SrS2 (Immm) by r²SCAN+rVV10 → nearest-neighbour S–S distance 2.11 Å, minimum strontium–sulfur bond distance d_min 3.05 Å
In4MnCuSe8 (No. 160) by r²SCAN+rVV10 → magnetisation μ_0M 0.14 T, spin polarization P at the Fermi energy 100 %
C7H12AlBCl6N2 (P21) by r²SCAN+rVV10 → Al-site V_zz 0.53 ×10²¹ V/m², Al-site field-gradient asymmetry parameter 0.96, absolute value of eQV_zz/h at the aluminum nucleus 1.89 MHz, highest nuclear quadrupole resonance frequency of aluminum 0.502 MHz, B-site V_zz 2.73 ×10²¹ V/m², B-site field-gradient asymmetry parameter 0.60
Ga12NiLu4 (No. 229) by DFT-r2SCAN → 11 component of the elastic stiffness tensor in Voigt notation 167 GPa, 12 component of the elastic stiffness tensor in Voigt notation 51.6 GPa, 44 component of the elastic stiffness tensor in Voigt notation 61.2 GPa
PrRbSe4 (No. 125) by r²SCAN+rVV10 shifted to the HSE06 gap → zero-frequency electronic refractive index 2.54, electronic dielectric constant 6.47, index of refraction at 589 nm 2.83, static electronic birefringence 0.469, birefringence value (Δn) at λ = 589 nm 0.658, direct optical absorption onset E_onset at 1 μm⁻¹ 2.28 eV
AuAg5Te6 (No. 2) by r²SCAN+rVV10 → average partial charge on silver by Bader partitioning 0.16 e, average partial charge on gold by Bader partitioning -0.22 e, average partial charge on tellurium by Bader partitioning -0.10 e
Ca3Zn4P2 (P-62m) by DFT-r2SCAN → average partial charge on calcium by Bader partitioning 1.38 e, average partial charge on zinc by Bader partitioning -0.23 e, average partial charge on phosphorus by Bader partitioning -1.61 e
ZrInTe2 (No. 160) by r²SCAN+rVV10 → N(E_F) with SOC 0.56 per eV per atom
MoNa2F8 (No. 1) by DFT-r2SCAN → energy above hull (E_hull) 0.0 meV/atom, crystal binding energy relative to isolated atoms 4.17 eV/atom, crystallographic density D_x 3.50 g/cm^3
Tl2PaWO6 (Fm-3m) by DFT-r2SCAN → N(E_F) with SOC 0.43 per eV per atom
RuCo3Y2 (No. 166) by DFT-r2SCAN → volume per atom 16.2 Å^3/atom
YPd7As2 (I4/mmm) by DFT-r2SCAN → absorption cross section per particle volume (C_abs/V) for a small sphere immersed in water, 400 to 700 nm 15 μm²/μm³, absorption cross section per particle volume (C_abs/V) for a small sphere immersed in water, 700 to 1350 nm 5.7 μm²/μm³
Cs2MgZnP2 (Ibam) by r²SCAN+rVV10 → volume per atom 27.1 Å^3/atom
Eu3Ta2N6 (I4/mmm) by DFT-r2SCAN → ε″ (interband, 3 eV) 4.5, ε″ (interband, 5 eV) 8.4
ordered Zr0.25Ti0.75 (No. 59) by DFT-r2SCAN → ρλ along the worst axis 15.6 ×10⁻¹⁶ Ω m²
In4ZnIr (No. 140) by DFT-r2SCAN → absolute value of eQV_zz/h at the indium nucleus 201 MHz, highest nuclear quadrupole resonance frequency of indium 32.6 MHz